The (100) surface of Ni6GeTe2 in I4mm (3.7 Å film) was studied in optPBE-vdW (remark: doubtful: it includes the strain energy of another functional's geometry), where its surface formation energy equals 1.2 J/m².
The (010) face of RuIr₂Co in Cm (6.7 Å thick) was studied in PET-OMat-S (machine-learned potential), where its surface formation energy equals 2.8 J/m².
Within PET-OMat-S (machine-learned potential), the (110) face of wurtzite-derived Mg₂SbN₃ in Cmc2₁ (10.2 Å thick) is found to have a surface formation energy of 1.5 J/m².
Within HSEsol, the (110) face of MgZrPd₂ in P4/mmm (9.1 Å thick) (remark: doubtful: it includes the strain energy of another functional's geometry) is found to have a surface formation energy of 1.4 J/m².
The (100) face of MoCo₂Ni in I4̄m2 (7.1 Å thick) was studied in PET-OMat-S (machine-learned potential), where its surface formation energy equals 2.7 J/m².
Within HSE, the (010) face of BaRh₂Si₂ in P2₁/c (13.3 Å thick) (remark: doubtful: it includes the strain energy of another functional's geometry) is found to have a surface formation energy of 1.3 J/m².
Within r²SCAN, the (100) face of Ba₂SrFeO₆ in I4/m (11.8 Å thick) (remark: doubtful) is found to have a surface formation energy of 0.9 J/m².
Within HSE, the (001) surface of Mg4PdBi in C2/c (10.5 Å film) (remark: doubtful: it includes the strain energy of another functional's geometry) is found to have a surface formation energy of 0.8 J/m².
Within GGA-PBEsol, the (101̄1) face of HfNi₆Si₆ in P6/mmm (7.4 Å thick) is found to have a surface formation energy of 1.9 J/m².
The (100) face of EuAgSeF in P4/nmm (10.2 Å thick) was studied in HSE (remark: doubtful: it includes the strain energy of another functional's geometry), where its surface formation energy equals 0.7 J/m².
Within HSE, the (010) face of PdZn₅ in Amm2 (4.2 Å thick) (remark: doubtful: it includes the strain energy of another functional's geometry) is found to have a surface formation energy of 1.1 J/m².
The (110) face of Ir₂Ni in Immm (13.0 Å thick) was studied in rev-vdW-DF2 (remark: doubtful: it includes the strain energy of another functional's geometry), where its surface formation energy equals 2.5 J/m².